Computed values

According to MACE-MPA-0 (machine-learned potential), C1 Ge1 Sn2 in P6_3mc ((0001) biaxial strain, ε = +1%) has a volume of 22.4 Å^3/atom.
At the PET-OMat-S (machine-learned potential) level, ordered Hf1.5Ti0.5NbN3 in C2/m shows a volume of 11.2 Å^3/atom.
According to DFT-PBEsol, Si5 Sn1 in P-3m1 has a ρ of 3.244 g/cm³, an average nearest-neighbor distance of 2.391 Å, an a of 3.946 Å, a cell length c of 19.67 Å and an average distance from the Sn site to its 4 nearest neighbors of 2.530 Å.
At the r²SCAN+rVV10 level, Nb1 S2 Se6 W3 in P3m1 ((0001) biaxial strain, ε = +2.4%) shows a density of states N(E) averaged over approximately EF ± 0.4 eV of 0.212 states/eV per atom.
According to DFT (LDA), B1 Ga1 P2 in P3m1 ((0001) biaxial strain, ε∥ = +2%, ε⊥ = 0) has a strain energy per atom of 10.32 meV/atom and a direction-averaged in-plane stress σip (positive for tension) of 5.173 GPa.
At the PBE+U level, Cs1 Fe1 Na2 O3 in Pmmn shows a volume of 18.4 Å^3/atom.
According to DFT-PBEsol, α-chromic oxide ((10-10) biaxial strain, ε = +2%) has a computed band gap of 1.34 eV. As measured, unstrained Cr2O3 (eskolaite, R-3c) has a band gap of 3.5 eV.
At the DFT-PBEsol level, Au2PdSn2Sb in P-4m2 shows a volume of 22.7 Å^3/atom.
At the WC level, L11 NiCu in R-3m (remark: doubtful: the average over energy may be far from the value at the Fermi level itself, and can even change the other way) shows a density of states N(E) averaged over approximately EF ± 0.2 eV of 0.902 states/eV per atom.
According to DFT-PBEsol, Ni1 Pt1 Si2 in Pmn2_1 ((010) biaxial strain, ε = +3%) has a density of states N(E) averaged over approximately EF ± 0.2 eV of 0.347 states/eV per atom, a strain energy per atom of 18.66 meV/atom and a direction-averaged in-plane stress σip (positive for tension) of 7.284 GPa.
According to PBE+D3(BJ), rutile SnO2 in P42/mnm (+2.25% shear strain between [100] and [001]) (remark: without LO-TO splitting) has a highest Γ-point phonon frequency of 711 cm⁻¹. Measurements on unstrained SnO2 (rutile, P42/mnm) find a highest zone-centre phonon of 777 cm⁻¹ (single crystal, B2g mode).
At the PET-OMat-S+D3(BJ) (machine-learned potential) level, ordered HfS0.5Se1.5 in P-3m1 (25% unlike-species pairs, P-3m1 ordering) (remark: without LO-TO splitting) shows a highest Γ-point phonon frequency of 305 cm⁻¹.